DFT results

SnAu2 (110) in I4/mmm, 13.1 Å film / r2SCAN / work function φ 4.5 eV
Nb3Ru4Cu in I4/mmm, (100) surface, 11.0 Å film / r2SCAN / mean nearest-neighbour distance 2.582 Å / slab thickness between the outermost nuclei 9.039 Å / minimum distance between any two atoms 2.457 Å
scandium monogermanide in I4_1/amd / HSE06 (remark: doubtful: it includes the strain energy of another functional's geometry) / E_f -0.9 eV atom⁻¹
Hg4MgSe5 (100) in I-4m2, 6.5 Å film / r2SCAN / mean nearest-neighbour distance 2.604 Å / slab thickness between the outermost nuclei 4.804 Å / minimum distance between any two atoms 2.514 Å
K3F2Br in Immm, (100) surface, 4.3 Å film / r²SCAN+SOC / computed band gap Eg 4.7 eV
Co7Ti4Ge3Si3 in R3m, substitutional Cu impurity at the Co site (12-fold site), 1 in 14 / r2SCAN / substitutional energy 0.9 eV
In4Au3Sb2 in Immm / mBEEF / computed band gap Eg 0.0 eV
WNbSe3Te in P3m1, neutral Se-site vacancy (site 2 of 6), 48-atom cell / r²SCAN+rVV10 / avg. 1NN radial relaxation around the defect (+ outward, − inward) -0.049 Å / greatest distance moved by any host atom 0.073 Å
FeMnTa2 (110) in P4/mmm, 8.6 Å film / HSE06 / magnetization M 0.6 μB per atom
Nb2Ti2C3 in C2/m / PET-OMat-S (machine-learned potential) / atomic volume 12 Å³/atom
TaHf2S2Se4 in P3m1, neutral Se-on-S antisite (next to 3 Ta), 36-atom cell / r²SCAN+D3(BJ) / avg. 1NN radial relaxation around the defect (+ outward, − inward) 0.064 Å / greatest distance moved by any host atom 0.067 Å
AuPtLaSi2 (100) in P4/nmm, 10.8 Å film / r²SCAN+SOC / average DOS within approximately ±0.2 eV of the Fermi level 0.474 states/eV per atom
Pd2LaBaAs2 in P-3m1, neutral Ba-site vacancy, 24-atom cell, from the pure elements / vdW-DF-cx (remark: doubtful: it includes the strain energy of another functional's geometry) / energy of formation 4.9 eV
Al5GaFe4 (110) in P4/mmm, 8.2 Å film / HSE06 / magnetization M 0.9 μB per atom
MAX-phase GaTa2C, substitutional Mn impurity at the Ta site, 1 in 16 / PET-OMat-S (machine-learned potential) / substitutional energy 1.2 eV
Zn2CdS3 (11-20) in R3m, 7.8 Å film / BLYP / ionisation energy 5.7 eV